- amorphous Al₂O₃ surface with an OH density of 7.2 nm⁻², CF3C2H4SH adsorbed, 1.11 nm² supercell: transition-state theory on optB88-vdW//r2SCAN+rVV10 (remark: not checked against measurements; one patch of a glass that a learned potential made; the slab has a lower form) Arrhenius activation energy E_a,des for desorption of the intact molecule, T = 250 °C 0.94 eV, log10[k_des,mol (s⁻¹)] at 150 °C 6.8, log10[k_des,mol (s⁻¹)] at 250 °C 9.0, log10[k_des,mol (s⁻¹)] at 350 °C 10.4, log10[k_des,mol (s⁻¹)] at 450 °C 11.4
- pristine Mo(110), surface Mo atom (bonded to 10 Mo, and to O of the adsorbate; level with the adsorbate-free surface's top heavy atom; one of 3 alike) beside intact adsorbed HCOOH, surface concentration Γ = 0.89 nm⁻²: r2SCAN+rVV10 shortest Mo–Mo bond length 2.66 Å, longest Mo–Mo bond 3.30 Å, Mo(surface)-O(adsorbate) bond distance 2.13 Å
- rearranged OH-terminated amorphous InGaZnO₄ with 3.4 OH/nm² replaced by F, reaction OH(surface) + 1/2 F2(g) → F(surface) + 1/2 O2(g) + 1/2 H2(g), 1.16 nm² surface cell: HSE06//r2SCAN+rVV10 (remark: not checked against measurements; one patch of a glass that a learned potential made) mean ΔE_rxn from zero up to this coverage -0.57 eV
- (0001) face of 4H-SiC with one hydrogen atom bonded to every surface silicon atom, etch step (*C)2SiH2 + H(g) → (*C)SiH3 + *C• (H• breaking the Si-C back bond, from the Si side; once the site has reacted with 1 H2), 0.98 nm² surface cell: rev-vdW-DF2//r2SCAN+rVV10 (remark: not checked against measurements; on the hexagonally stacked one of this polytype's two terraces; other bonds change too) E(product) − E(separated reactants) -0.37 eV